Simulation summary

compound & symmetry & system & functional & remark & E_surf [J/m^2] \\
\hline
(100)-oriented TiTaMo3 surface & #42 & 9.5 Å thick film & r²SCAN & - & 3.16 \\
Ca3Mg2Ag & P4/mmm & (110) surface, 10.5 Å film & r²SCAN & - & 0.62 \\
(001)-oriented MgHf2S4 surface & #12 & 16.4 Å thick film & HSE12s & doubtful: it includes the strain energy of another functional's geometry & 1.67 \\
(110)-oriented Ga2GeSe surface & #122 & 4.0 Å thick film & vdW-DF-cx & doubtful: it includes the strain energy of another functional's geometry & 0.58 \\